Simulation summary

[HSE06-D3(BJ) on r2SCAN+rVV10 geometries] bilayer of α-In2Se3 (fourfold side down) on α-In2Se3 (fourfold side up) in AcBbA AbBcA stacking, at -1% biaxial strain, sites lettered from the bottom, anions in capitals (remark: not checked against measurements; a layer's own planes slip at some shifts, so it may keep its form only by symmetry; sensitive to the layer spacing, which this method didn't relax): energy difference from the AcBbA BcCaB-stacked bilayer = 137.93 meV per unit cell